dissociation of adsorbed CHCHCCHC into adsorbed CHCCCHC and adsorbed H on the Si-terminated (021) surface of C49-TiSi2 (indexed with a < c < b) by harmonic transition-state theory on optB88-vdW//rev-vdW-DF2 (remark: the same calculation in rev-vdW-DF2 missed its lab check on barriers; the surface itself rearranges; the saddle has no imaginary mode on a rigid slab) → base-10 logarithm of the per-site reverse rate constant in s⁻¹ at 300 °C and unit coverages 2.3
Ag–Au pair (neutral atoms, isolated), lowest electronic state found, relative to the separated-atom limit by scalar-relativistic Hartree-Fock (remark: not checked against measurements) → interaction energy at a separation of 1.5 Å 37.35 eV, interaction energy at a separation of 1.6 Å 24.37 eV, interaction energy at a separation of 1.8 Å 9.657 eV, interaction energy at a separation of 2 Å 3.220 eV, interaction energy at a separation of 2.2 Å 0.521 eV, interaction energy at a separation of 2.4 Å -0.501 eV
beta-silicon nitride, point defect Ta_{i}, charge +2, spin 3/2, about S6 symmetry, nucleus: N with 3 Si at 1.70 to 1.74 Å, 4.47 Å from the atom with the most spin, mean of 6 alike by DD-PBE0 on HSE06 geometries → ¹⁴N isotropic hyperfine coupling constant 0.58 MHz, ¹⁴N anisotropic hyperfine constant b (A∥ = a + 2b) 0.12 MHz, e²Qq/h (¹⁴N) -2.41 MHz, atomic spin population (Voronoi partitioning) 0.004 electrons
amorphous InGaZnO4 of low density (5.53 g/cm³), O atom (bonded to 1 In and 2 Ga at 1.83 to 2.22 Å), defect-free, quenched sample 4 by HSE06 on r2SCAN geometries (remark: such values missed their lab check; a learned potential made the glass) → C_Q (e²qQ/h) of ¹⁷O 5.74 MHz